First-principles data

With rev-vdW-DF2, we obtain for the band of the rock of CH3 bonded to N (mixed with the antisymmetric N-C stretch of CH3 bonded to N; the lower in wavenumber of 2 such; 10 modes per cell) at the reacting site after the step N-H* + Hf(NMe2)4 → N-Hf(NMe2)3* + HNMe2 on β-Si3N4(0001) with 6.0 NH2 and 6.0 NH per nm² (1.5 nm² cell) (remark: not checked against measurements; the product may have lower forms) an IR intensity per cell from the dynamic dipole normal to the surface of 8.0 km/mol.

Calculations on the band of the O-H stretch of OH bonded to Si (one mode per cell) at the reacting site before the step O-H* + O-MoO2Cl* → (O)2MoO2* + HCl (earlier: MoO2Cl2 binds at O-H and loses Cl as HCl) on Si(100)-(2×1), with one OH and one H on each dimer, and every OH on the same side of the row (1.2 nm² cell) with r2SCAN+rVV10 (remark: not checked against measurements) yield an IR intensity per cell from the dynamic dipole normal to the surface of 16 km/mol.

Calculations on the band of the skeletal bend at CH bonded to two C and O (mixed with the skeletal bend at Hf bonded to five O; rock of CH3 bonded to C; the higher in wavenumber of 2 such; 4 modes per cell) at the reacting site after the step O-H* + Hf(OiPr)4 → O-Hf(OiPr)3* + iPrOH on α-cristobalite SiO$_2$(101) surface with 4.9 single silanol groups per nm² (1.6 nm² cell) with DFT-PBEsol (remark: not checked against measurements; another conformer than in r2SCAN+rVV10; the product may have lower forms; rough, from few k-points) yield an in-plane infrared intensity I$_x$ + I$_y$ per cell of 55 km/mol.

Calculations on the band of the O-H stretch of hydrogen-bonded OH bonded to two Al (the lower in wavenumber of 2 such; one mode per cell) at the reacting site before the step O-SiMe3* + AlMe3 → O-AlMe2* + SiMe4 (earlier: SiMe3(NMe2) binds at O-H and loses NMe2 as HNMe2) on hydroxylated α-Al$_2$O$_3$(0001) (15.3 bridging OH/nm²) (1.4 nm² cell) with DFT-PBEsol (remark: not checked against measurements; rough, from few k-points) yield an in-plane infrared intensity I$_x$ + I$_y$ per cell of 610 km/mol.

With DFT-PBEsol, we obtain for the band of the Mo-S stretch of S bonded to Ge and Mo (one mode per cell) at the reacting site after the step S-H* + MoO2Cl2 → S-MoO2Cl* + HCl on SH/H-terminated Ge(100)-(2×1) (one of each per dimer, all SH on the same side of the dimer row) (1.3 nm² cell) (remark: not checked against measurements; the product may have lower forms; rough, from few k-points) an in-plane infrared intensity I$_x$ + I$_y$ per cell of 180 km/mol.

With rev-vdW-DF2, we obtain for the band of the in-plane vibration of H bonded to three Mo (the lower in wavenumber of 2 such; one mode per cell) at the reacting site after the step H2O → OH* + H* (H2O dissociates at a bond to H) on Mo(110) with 0.5 ML O in threefold hollows, (2×1) (1.1 nm² cell) (remark: not checked against measurements; the product may have lower forms) an IR intensity per cell from the dynamic dipole normal to the surface of 0.0 km/mol.

Calculations on the band of the antisymmetric Al-N stretch of N bonded to two Al and two C (mixed with the skeletal bend at N bonded to two Al and two C; one mode per cell) at the reacting site before the step SiMe3* → SiMe2* + Me* (earlier: SiMe3(NMe2) dissociates at its bond to NMe2) on uncovered (111) face of aluminum (1.1 nm² cell) with DFT-PBEsol (remark: not checked against measurements) yield an IR intensity per cell from the dynamic dipole normal to the surface of 0.5 km/mol.

Calculations on the band of the symmetric Ru-C stretch of C bonded to two C and three Ru (mixed with the Ru-C stretch of CH bonded to two C and Ru; one mode per cell) at the reacting site after the step C5H5* → C5H4* + H* (earlier: Cp is adsorbed alone) on bare Ru(0001) (1.0 nm² cell) with r2SCAN+rVV10 (remark: not checked against measurements; the product may have lower forms) yield an IR intensity per cell from the dynamic dipole normal to the surface of 2.3 km/mol.

With DFT-PBEsol, we obtain for the band of the antisymmetric W-O stretch of O bonded to Mo and three W (one mode per cell) at the reacting site after the step MoO2Cl* → MoO2* + Cl* (earlier: MoO2Cl2 dissociates at its bond to Cl) on uncovered (110) face of tungsten (1.1 nm² cell) (remark: not checked against measurements; other bonds also changed, which the equation doesn't show; the product may have lower forms) an IR intensity per cell from the dynamic dipole normal to the surface of 0.1 km/mol.

With rev-vdW-DF2, we obtain for the band of the antisymmetric C-H stretch of CH3 bonded to N (the 2nd highest in wavenumber of 3 such; 8 modes per cell) at the reacting site after the step Hf(NMe2)4 → Hf(NMe2)3* + NMe2* on uncovered (111) face of iridium (1.0 nm² cell) (remark: not checked against measurements; the product may have lower forms) an IR intensity per cell from the dynamic dipole normal to the surface of 36 km/mol.

With rev-vdW-DF2, we obtain for the band of the S-H stretch of weakly hydrogen-bonded SH2 bonded to Zn (the 4th highest in wavenumber of 4 such; one mode per cell) on mixed adlayer of H$_2$S, SH and H on sphalerite-structure ZnS(110), formed by adsorbing one molecule per top-layer Zn and dissociating a third of the molecules (1.2 nm² cell) (remark: not checked against measurements) an IR intensity per cell from the dynamic dipole normal to the surface of 13 km/mol.

With r2SCAN+rVV10, we obtain for the band of the C-H stretch of CH bonded to two C and O (one mode per cell) at the reacting site before the step O-AlMe(OiPr)* + H2O → O-Al(OH)(OiPr)* + CH4 (earlier: AlMe2(OiPr) monomer binds at O-H and loses Me as CH4) on a-InGaZnO$_4$ with 6.9 surface OH sites per nm² (1.2 nm² cell) (remark: not checked against measurements; one small patch, and a learned potential made the glass) an IR intensity per cell from the dynamic dipole normal to the surface of 7.8 km/mol.